Computed values

## bare TiN(100) slab, reaction LaCp3 → La(C5H5)2* + C5H5* (LaCp3 = tris(cyclopentadienyl)lanthanum), lateral cell area 1.16 nm², under 10 Pa of gas
transition-state theory on optB88-vdW//r²SCAN+rVV10 results
remark: r2SCAN+rVV10 missed its lab check on sticking probabilities; crowded by its periodic images; the path was followed in a higher electronic state; the product can fall back, so it assumes a further step that takes 1 s; with estimated vibrations
log10 of the net turnover frequency in s⁻¹ at 150 °C, neglecting competing reactions: -2.0
log10 of the net turnover frequency in s⁻¹ at 250 °C, neglecting competing reactions: -4.1
log10 of the net turnover frequency in s⁻¹ at 350 °C, neglecting competing reactions: -5.7
log10 of the net turnover frequency in s⁻¹ at 450 °C, neglecting competing reactions: -6.8

## amorphous SiO2 with 4.1 OH/nm², reaction Mo(MeCp)(CO)2(NO) → Mo(MeCp)(CO)(NO)* + CO (Mo(MeCp)(CO)2(NO) = dicarbonyl(methylcyclopentadienyl)(nitrosyl)molybdenum) at a full inhibitor layer of (dimethylamino)trimethylsilane (bound by SiMe3(NMe2) + H* → SiC3H9* + C2H7N; 2.8 per nm²), lateral cell area 1.45 nm², under 10 Pa of gas
transition-state theory on HSE06-D3(BJ)//r²SCAN+rVV10 results
remark: not checked against measurements; one patch of a glass that a learned potential made; the slab has a lower form; with estimated vibrations
log10 of the net turnover frequency in s⁻¹ at 150 °C, neglecting competing reactions: -25.1
log10 of the net turnover frequency in s⁻¹ at 250 °C, neglecting competing reactions: -20.7
log10 of the net turnover frequency in s⁻¹ at 350 °C, neglecting competing reactions: -17.7

## hydroxylated hexagonal La2O3(0001) (10.0 OH/nm²), reaction Ru(dmbd)(CO)3 → Ru(dmbd)(CO)2* + CO (Ru(dmbd)(CO)3 = tricarbonyl(2,3-dimethylbutadiene)ruthenium), lateral cell area 1.20 nm², under 10 Pa of gas
transition-state theory on HSE06-D3(BJ)//r²SCAN+rVV10 results
remark: r2SCAN+rVV10 missed its lab check on sticking probabilities; a lower path may exist; the slab has a lower form; the surface has many forms, and lower ones may exist
log10 of the net turnover frequency in s⁻¹ at 150 °C, neglecting competing reactions: -8.7
log10 of the net turnover frequency in s⁻¹ at 250 °C, neglecting competing reactions: -7.3
log10 of the net turnover frequency in s⁻¹ at 350 °C, neglecting competing reactions: -6.4
log10 of the net turnover frequency in s⁻¹ at 450 °C, neglecting competing reactions: -5.7

## amorphous HfO2 with 6.7 OH per nm², reaction [C2H2N3]* + HfCl4 → Cl* + [C2H2N3]HfCl3* at a full inhibitor layer of 1,2,4-triazole (bound by triazole + OH* → C2H2N3* + H2O; 4.2 per nm²), 1.19 nm² cell, gas at 10 Pa
transition-state theory on HSE06-D3(BJ)//r²SCAN+rVV10 results
remark: not checked against measurements; from a constrained structure, not a true saddle; one patch of a glass that a learned potential made; the product can fall back, so it assumes a further step that takes 1 s; with estimated vibrations
log10 of the net turnover frequency in s⁻¹ at 150 °C, neglecting competing reactions: 0.7
log10 of the net turnover frequency in s⁻¹ at 250 °C, neglecting competing reactions: 0.6
log10 of the net turnover frequency in s⁻¹ at 350 °C, neglecting competing reactions: -1.2

## clean (110) facet of W, reaction CH3S* → CH3* + S* at a full inhibitor layer of methanethiol (bound by MeSH → CH3S* + ½ H2; 8.1 per nm²), 1.48 nm² supercell
transition-state theory on rev-vdW-DF2//r²SCAN+rVV10 results
remark: r2SCAN+rVV10 missed its lab check on layers' densities and losses; a higher saddle may lie on the way; other bonds change too; the product can fall back, so it assumes a further step that takes 1 s; the products may lie far above their lowest places; with estimated vibrations
log10 of the net turnover frequency in s⁻¹ at 150 °C, neglecting competing reactions: -1.6
log10 of the net turnover frequency in s⁻¹ at 250 °C, neglecting competing reactions: -1.4
log10 of the net turnover frequency in s⁻¹ at 350 °C, neglecting competing reactions: -1.2
log10 of the net turnover frequency in s⁻¹ at 450 °C, neglecting competing reactions: -1.1

## Si0.5Ge0.5(100), with OH on each dimer's Si and H on its Ge, on alternate sides of the row, reaction O-[C3H9Si]* + MoCl5 → O-MoCl4* + [C3H9Si]Cl at a full inhibitor layer of (dimethylamino)trimethylsilane (bound by SiMe3(NMe2) + H* → SiC3H9* + C2H7N; 3.3 per nm²), 1.22 nm² cell, gas at 10 Pa
transition-state theory on r²SCAN+rVV10 results
remark: not checked against measurements; a higher saddle may lie on the way; an electron may have moved between the precursor and the surface; from a constrained structure, not a true saddle; one random arrangement of the alloy; with estimated vibrations
log10 of the net turnover frequency in s⁻¹ at 250 °C, neglecting competing reactions: -30.6
log10 of the net turnover frequency in s⁻¹ at 400 °C, neglecting competing reactions: -23.8
log10 of the net turnover frequency in s⁻¹ at 550 °C, neglecting competing reactions: -19.4

## clean (0001) facet of Ru, reaction Hf(NMe2)4 → Hf(NMe2)3* + NMe2* (Hf(NMe2)4 = tetrakis(dimethylamido)hafnium) at a full inhibitor layer of CF3C2H4SH (bound by CF3C2H4SH → C3H4SF3* + ½ H2; 5.7 per nm²), lateral cell area 1.57 nm², under 10 Pa of gas
transition-state theory on r²SCAN+rVV10 results
remark: not checked against measurements; a surface atom is drawn up, over an unknown barrier; from a constrained structure, not a true saddle; the final products' energy is unknown; the inhibitors move aside, over an unknown barrier; with estimated vibrations
log10 of the net turnover frequency in s⁻¹ at 150 °C, neglecting competing reactions: -84.3
log10 of the net turnover frequency in s⁻¹ at 250 °C, neglecting competing reactions: -69.4
log10 of the net turnover frequency in s⁻¹ at 350 °C, neglecting competing reactions: -59.3

## clean (111) facet of Rh, reaction C4H9S* → C4H9* + S* at a full inhibitor layer of butanethiol (bound by BuSH → C4H9S* + ½ H2; 7.0 per nm²), 0.99 nm² supercell
transition-state theory on rev-vdW-DF2//r²SCAN+rVV10 results
remark: r2SCAN+rVV10 missed its lab check on layers' densities and losses; a lower path may exist; its electronic state is in doubt; r2SCAN+rVV10's magnetism here may be an artefact; the loss may only thin the layer; the product can fall back, so it assumes a further step that takes 1 s; the products may lie far above their lowest places; with estimated vibrations
log10 of the net turnover frequency in s⁻¹ at 150 °C, neglecting competing reactions: -15.3
log10 of the net turnover frequency in s⁻¹ at 250 °C, neglecting competing reactions: -12.5
log10 of the net turnover frequency in s⁻¹ at 350 °C, neglecting competing reactions: -10.6
log10 of the net turnover frequency in s⁻¹ at 450 °C, neglecting competing reactions: -9.2

## amorphous Al2O3 with 7.2 OH/nm², reaction O-H* + SiMe2Cl2 → O-SiMe2Cl* + HCl (SiMe2Cl2 = dichlorodimethylsilane), lateral cell area 1.11 nm², under 10 Pa of gas
transition-state theory on r²SCAN+rVV10 results
remark: this method missed its lab check on sticking probabilities; a lower path may exist; an adduct forms first, over the path's highest saddle; one patch of a glass that a learned potential made; the adsorbed product is no minimum; the slab has a lower form
log10 of the net turnover frequency in s⁻¹ at 150 °C, neglecting competing reactions: 0.9
log10 of the net turnover frequency in s⁻¹ at 250 °C, neglecting competing reactions: 0.5
log10 of the net turnover frequency in s⁻¹ at 350 °C, neglecting competing reactions: 0.3
log10 of the net turnover frequency in s⁻¹ at 450 °C, neglecting competing reactions: 0.1

## wurtzite-type CoO(0001) surface with a bridging OH coverage of 5.7 nm⁻² (model of the native oxide of Co), reaction O-H* + Ru(tmm)(CO)3 → O-Ru(CO)3(tmm·H)* (Ru(tmm)(CO)3 = tricarbonyl(trimethylenemethane)ruthenium) at a full inhibitor layer of butylphosphonic acid (bound by BuPO3H2 → PC4H10O3* + H*; 2.8 per nm²), less one molecule per cell,, lateral cell area 1.40 nm², under 10 Pa of gas
transition-state theory on r²SCAN+rVV10 results
remark: not checked against measurements; the product can fall back, so it assumes a further step that takes 1 s; the reference layer relaxed to a lower form; with estimated vibrations
log10 of the net turnover frequency in s⁻¹ at 150 °C, neglecting competing reactions: -7.9
log10 of the net turnover frequency in s⁻¹ at 250 °C, neglecting competing reactions: -8.2
log10 of the net turnover frequency in s⁻¹ at 350 °C, neglecting competing reactions: -9.1

## Si(100)-(2×1), with one H on each dimer atom, reaction Si-H* + MoO2(acac)2 → Si-MoO2(acac)* + Hacac (MoO2(acac)2 = bis(acetylacetonato)dioxomolybdenum), 2.36 nm² cell, gas at 10 Pa
transition-state theory on optB88-vdW//r²SCAN+rVV10 results
remark: r2SCAN+rVV10 missed its lab check on sticking probabilities; with estimated vibrations
log10 of the net turnover frequency in s⁻¹ at 150 °C, neglecting competing reactions: -15.9
log10 of the net turnover frequency in s⁻¹ at 250 °C, neglecting competing reactions: -13.4
log10 of the net turnover frequency in s⁻¹ at 350 °C, neglecting competing reactions: -11.6
log10 of the net turnover frequency in s⁻¹ at 450 °C, neglecting competing reactions: -10.3

## clean (111) facet of Cu, reaction [C6H6N]* + NiCp2 → C5H5* + [C6H6N]Ni(C5H5) (NiCp2 = bis(cyclopentadienyl)nickel) at a full inhibitor layer of aniline (bound by aniline → C6H6N* + ½ H2; 5.4 per nm²), less one molecule per cell,, lateral cell area 1.48 nm², under 10 Pa of gas
transition-state theory on optB88-vdW//r²SCAN+rVV10 results
remark: not checked against measurements; a higher saddle may lie on the way; a lower path may exist; an inhibitor lifts off the surface, over an unknown barrier; from a constrained structure, not a true saddle; with estimated vibrations
log10 of the net turnover frequency in s⁻¹ at 150 °C, neglecting competing reactions: -30.4
log10 of the net turnover frequency in s⁻¹ at 250 °C, neglecting competing reactions: -24.5
log10 of the net turnover frequency in s⁻¹ at 350 °C, neglecting competing reactions: -20.5

## hydroxylated (0001) face of hexagonal wurtzite ZnO with OH in bridging positions at 5.6 groups per nm², reaction Hf(NMe2)4 → Hf(NMe2)3* + NMe2* (Hf(NMe2)4 = tetrakis(dimethylamido)hafnium) at a full inhibitor layer of aniline (bound by aniline + OH* → C6H6N* + H2O; 4.9 per nm²), less one molecule per cell,, lateral cell area 1.44 nm², under 10 Pa of gas
transition-state theory on rev-vdW-DF2//r²SCAN+rVV10 results
remark: not checked against measurements; from a constrained structure, not a true saddle; the final products' energy is unknown; the polar slab has an unscreened field; with estimated vibrations
log10 of the net turnover frequency in s⁻¹ at 150 °C, neglecting competing reactions: -51.4
log10 of the net turnover frequency in s⁻¹ at 250 °C, neglecting competing reactions: -43.0
log10 of the net turnover frequency in s⁻¹ at 350 °C, neglecting competing reactions: -37.3

## hydroxylated rutile SnO2(110) (4.7 terminal and 4.7 bridging OH per nm²), reaction O-H* + MoCl5 → O-MoCl4* + HCl at a full inhibitor layer of (dimethylamino)trimethylsilane (bound by SiMe3(NMe2) + H* → SiC3H9* + C2H7N; 2.3 per nm²), lateral cell area 1.29 nm², under 10 Pa of gas
transition-state theory on HSE06-D3(BJ)//r²SCAN+rVV10 results
remark: not checked against measurements; a higher saddle may lie on the way; from a constrained structure, not a true saddle; sensitive to the slab's thickness; with estimated vibrations
log10 of the net turnover frequency in s⁻¹ at 250 °C, neglecting competing reactions: -13.6
log10 of the net turnover frequency in s⁻¹ at 400 °C, neglecting competing reactions: -10.7
log10 of the net turnover frequency in s⁻¹ at 550 °C, neglecting competing reactions: -8.8

## amorphous Si3N4 with 4.3 NH2 and 4.3 NH per nm², reaction [C5H7O2]* + Ru(C6H6)(chd) → [C5H7O2]Ru(C6H6)* + chd (Ru(C6H6)(chd) = (benzene)(1,3-cyclohexadiene)ruthenium) at a full inhibitor layer of acetylacetone (enol) (bound by Hacac + NH2* → C5H7O2* + NH3; 3.4 per nm²), 1.16 nm² cell, gas at 10 Pa
transition-state theory on HSE06-D3(BJ)//r²SCAN+rVV10 results
remark: not checked against measurements; from a constrained structure, not a true saddle; its edge-sharing tetrahedra may be unusually reactive; one patch of a glass that a learned potential made; the products lie above the transition state; the slab has a lower form; with estimated vibrations
log10 of the net turnover frequency in s⁻¹ at 150 °C, neglecting competing reactions: -30.6
log10 of the net turnover frequency in s⁻¹ at 250 °C, neglecting competing reactions: -24.3
log10 of the net turnover frequency in s⁻¹ at 350 °C, neglecting competing reactions: -20.3

## clean (110) facet of Mo, reaction Al(iBu)3 → C12H26Al* + H* (by C-H scission; Al(iBu)3 = triisobutylaluminium) at a full inhibitor layer of aniline (bound by aniline → C6H6N* + ½ H2; 2.6 per nm²), lateral cell area 1.54 nm², under 10 Pa of gas
transition-state theory on r²SCAN+rVV10 results
remark: not checked against measurements; from a constrained structure, not a true saddle; the final products' energy is unknown; with estimated vibrations
log10 of the net turnover frequency in s⁻¹ at 150 °C, neglecting competing reactions: -25.7
log10 of the net turnover frequency in s⁻¹ at 250 °C, neglecting competing reactions: -21.5
log10 of the net turnover frequency in s⁻¹ at 350 °C, neglecting competing reactions: -18.6

## θ-TaN(0001) slab with a complete layer of NH sitting where the next N atoms would be, reaction N-H* + Ru(EtCp)2 → N-Ru(EtCp)* + EtCpH (Ru(EtCp)2 = bis(ethylcyclopentadienyl)ruthenium), lateral cell area 0.89 nm², under 10 Pa of gas
transition-state theory on r²SCAN+rVV10 results
remark: this method missed its lab check on sticking probabilities; a structure isn't fully relaxed; crowded by its periodic images; its electronic state is in doubt
log10 of the net turnover frequency in s⁻¹ at 150 °C, neglecting competing reactions: -28.2
log10 of the net turnover frequency in s⁻¹ at 250 °C, neglecting competing reactions: -22.8
log10 of the net turnover frequency in s⁻¹ at 350 °C, neglecting competing reactions: -19.1
log10 of the net turnover frequency in s⁻¹ at 450 °C, neglecting competing reactions: -16.4

## a-WO3 surface (4.1 OH nm⁻²) representing the native oxide of tungsten, reaction Si(nPr)(OMe)3 → Si(nPr)(OMe)2* + OMe* (Si(nPr)(OMe)3 = trimethoxy(propyl)silane), lateral cell area 1.46 nm², under 10 Pa of gas
transition-state theory on optB88-vdW//r²SCAN+rVV10 results
remark: r2SCAN+rVV10 missed its lab check on sticking probabilities; a higher saddle may lie on the way; an unconfirmed saddle; from a constrained structure, not a true saddle; one patch of a glass that a learned potential made; the product can fall back, so it assumes a further step that takes 1 s; with estimated vibrations
log10 of the net turnover frequency in s⁻¹ at 150 °C, neglecting competing reactions: -2.1
log10 of the net turnover frequency in s⁻¹ at 250 °C, neglecting competing reactions: -4.9
log10 of the net turnover frequency in s⁻¹ at 350 °C, neglecting competing reactions: -7.1
log10 of the net turnover frequency in s⁻¹ at 450 °C, neglecting competing reactions: -8.6

## disordered RuO2 layer on Ru(0001), with 3.8 OH per nm² (a model of ruthenium's native oxide), carrying the product of O-H* + RuO4 → O-RuO3(OH)*, reaction RuO3(OH)* + H2 → (RuO3(OH)·H2)* (with its H-H bond parted), lateral cell area 1.57 nm², under 10 Pa of gas
transition-state theory on optB88-vdW//r²SCAN+rVV10 results
remark: not checked against measurements; its electronic state is in doubt; one patch of a glass that a learned potential made; the reference surface relaxed to a lower form; the surface rearranged as it relaxed
log10 of the net turnover frequency in s⁻¹ at 150 °C, neglecting competing reactions: -8.7
log10 of the net turnover frequency in s⁻¹ at 250 °C, neglecting competing reactions: -6.6
log10 of the net turnover frequency in s⁻¹ at 350 °C, neglecting competing reactions: -5.1
log10 of the net turnover frequency in s⁻¹ at 450 °C, neglecting competing reactions: -4.1

## Ge(100)-(2×1), with one H on each dimer atom, reaction Ge-H* + MoO2Cl2 → Ge-Cl* + MoHO2Cl, 1.28 nm² cell, gas at 10 Pa
transition-state theory on rev-vdW-DF2//r²SCAN+rVV10 results
remark: this method missed its lab check on sticking probabilities
log10 of the net turnover frequency in s⁻¹ at 150 °C, neglecting competing reactions: -5.6
log10 of the net turnover frequency in s⁻¹ at 250 °C, neglecting competing reactions: -4.6
log10 of the net turnover frequency in s⁻¹ at 350 °C, neglecting competing reactions: -3.9
log10 of the net turnover frequency in s⁻¹ at 450 °C, neglecting competing reactions: -3.4